{"formula": "diamond-cubic Ge", "sg": "Fd-3m", "case": "In on Ge's site next to In on Ge's site, net spin 0 μB at charge 0 and 1 μB at charge -1", "xc": "HSE06", "remark": "the pair isn't bound at some charges; such barriers missed their lab check, and real ones can be far lower", "activation barrier for capture of an electron at charge 0, Marcus model [eV]": 0.22, "hole capture barrier from Marcus theory (initial charge state -1) [eV]": 0.04}